V₁₆ON in Cmmm, No. 65 / DFT-PBEsol / bulk modulus 217 GPa
ordered Ga₀.₅Al₀.₅As₀.₁₂₅Sb₀.₈₇₅ in P1, No. 1, neutral point defect V_Al (site 3 of 4), 32-atom cell, from the pure elements / hybrid DFT (HSE06) (remark: doubtful: it includes the strain energy of another functional's geometry) / defect formation energy 3.25 eV
BaLaCuS₃ in P2₁/m, No. 11, (010) surface, 8.1 Å film / DFT-PBEsol / surface energy 0.72 J/m²
Pb₃SnTe₃S in Cm, No. 8 / DFT (r2SCAN) / mean distance from S to its 6 nearest neighbours 3.088 Å / mean distance from Te to its 6 nearest neighbours 3.248 Å
Zr₂VTe₆ in C2/m, No. 12 / r2SCAN+D3(BJ) / mean spacing of the layers 6.647 Å
Zr₅Ag in P4/mmm, No. 123 / MEAM (force field) / shear modulus (Hill average) 38.50 GPa / Young's modulus (Hill average) 102.1 GPa / elastic constant C11 146.8 GPa / elastic constant C12 61.56 GPa / elastic constant C13 86.22 GPa / elastic constant C33 122.0 GPa
Mg₂MnO₃ in C2/m, No. 12 / DFT (LDA) / largest spin moment on one atom 4.304 μB
MgIn₈Bi₆ in R-3, No. 148, point defect Sb_Bi, 1 in 12 / DFT (r2SCAN) / lattice constant a 8.610 Å / lattice constant c 22.53 Å / mean distance from the doped site to its 7 nearest neighbours 3.113 Å / change in volume per atom -0.494 %
CaWO₄ (calcium tungsten oxide) in I4₁/amd, No. 141, (100) surface, 3.7 Å film / r2SCAN+rVV10 / surface energy 0.57 J/m²
KTlTe₂ in I4/mcm, No. 140, point defect Sn_Tl, 1 in 8 / MACE-MPA-0 (machine-learned potential) / substitution energy -0.39 eV
Sr₂Pd₃AsP₂ in Immm, No. 71, neutral point defect Asᵢ, 32-atom cell, from the pure elements / DFT-PBEsol / defect formation energy 1.89 eV
Ni₁₂ZnSb₃ in P4/mmm, No. 123 / DFT (r2SCAN) / energy of formation -0.10 eV per atom
ZrRuCoGa in F-43m, (110) surface, 10.8 Å film / v2-sregTM / work function 4.22 eV
Nb₃CoRu₂Si₃ in Amm2, No. 38 / DFT-PBEsol / density of states within about 0.4 eV of the Fermi level 0.749 states/eV per atom
Ba₅Ga₅Sn in P-6m2, No. 187 / MVS / density of states within about 0.4 eV of the Fermi level 0.336 states/eV per atom
Pb2FeNbO6 in Amm2, neutral Pb vacancy, 30-atom cell / DFT-PBEsol (remark: not the ground state) / mean outward shift of the defect site's first shell of neighbours 0.092 Å / largest shift of a host atom 0.275 Å
Na₅H₄F in C2/m, No. 12, (110) surface, 9.5 Å film / DFT (LDA) (remark: doubtful: it includes the strain energy of another functional's geometry) / surface energy 0.65 J/m²
CdSbO₂Cl in P2₁/m, No. 11, (110) surface, 6.6 Å film / DFT-PBEsol / surface energy 0.39 J/m²
ordered Sr₀.₂₅Ca₀.₇₅Mg₀.₂₅Zn₀.₇₅ in Fmmm, No. 69 / MACE-MPA-0 (machine-learned potential) / bulk modulus 26 GPa
LaPdGeN in P4/nmm, No. 129, point defect C_N, 1 in 8 / DFT-PBEsol / substitution energy 2.29 eV
RhPt₂Ga₂ in P-3m1, No. 164, (0001) surface, 10.4 Å film / hybrid DFT (HSE06) (remark: doubtful) / work function 4.89 eV
Rb2NbBr4I2 in I4/mmm, neutral Rb vacancy, 36-atom cell, from the pure elements / DFT (r2SCAN) (remark: doubtful: a missing or small moment may come from starting with too little spin, or none) / defect formation energy 2.91 eV
Ra₂ScCuO₄ in P4/mmm, No. 123, point defect Ti_Sc, 1 in 4 / DFT-PBEsol / substitution energy 1.57 eV
TiPd₉Al₂ in P4/mmm, No. 123, neutral point defect V_Pd (site 2 of 4), 48-atom cell / DFT (r2SCAN) / mean outward shift of the defect site's first shell of neighbours -0.084 Å / largest shift of a host atom 0.317 Å
Ge₂Si₅C in Cm, No. 8, (010) surface, 7.3 Å film / r2SCAN+D3(BJ)+SOC / electron affinity 4.44 eV
Ba₂H₂O₂ClI in P3m1, No. 156, point defect S_Cl, 1 in 4 / DFT (r2SCAN) / substitution energy 3.53 eV
Zr₄Bi₃ in I-43d, No. 220 / DFT (r2SCAN) / lattice constant a 8.825 Å
Sr₆N₂OF₃ in C2/m, No. 12, neutral point defect Nᵢ, 36-atom cell, from the pure elements / PET-MAD-S 1.6 (machine-learned potential) / defect formation energy -1.90 eV
Ta₃MoSi₂ in Fmm2, No. 42 / optB88-vdW / density of states within about 0.4 eV of the Fermi level 0.704 states/eV per atom
ordered Hf₀.₂Ti₀.₈C in I4/m, No. 87, (001) surface, 8.7 Å film / hybrid DFT (HSE06) / calculated band gap 0.00 eV
ordered Mo₀.₅W₀.₅O₃ in P4mm, No. 99 / PET-OMat-S (machine-learned potential) (remark: doubtful: the cell and its end members may not have kept one structure) / energy of mixing from WO3 and MoO3 in the P4/nmm structure 8.452 meV/atom
SrAuBi in F-43m, No. 216, neutral point defect Bi_Au, 24-atom cell, from the pure elements / PET-MAD-S 1.6 (machine-learned potential) / defect formation energy 1.52 eV